Computed values

DFT-HSE06 gives the (100) surface of Mg2Rh2Al (P4/mbm) (9.4 Å film) a work function of 3.5 eV.
r2SCAN+rVV10 predicts that the (11-20) surface of W2MoN3 (P-6m2) (8.5 Å film) has a work function of 4.5 eV.
DFT-PBEsol gives the (1 1 0) face of VWPd₄ (#123) (3.9 Å thick) a work function of 4.7 eV.
DFT-r2SCAN gives the (1 1 0) face of MnNiSn (#216) (8.2 Å thick) a work function of 4.3 eV.
r2SCAN+SOC predicts that the (0 1 0) face of PdIn₂ (#70) (7.4 Å thick) has a work function of 4.2 eV.
DFT-PBEsol predicts that the (0 0 1) face of YNiAu (#14) (10.3 Å thick) has a work function of 3.9 eV.
DFT-r2SCAN gives the (1 1 0) face of Sc₄PS₄ (#87) (17.3 Å thick) a work function of 3.6 eV.
DFT-PBEsol predicts that the (112̄0) face of MgYAu₂Zn₂ (#164) (6.7 Å thick) has a work function of 4.2 eV.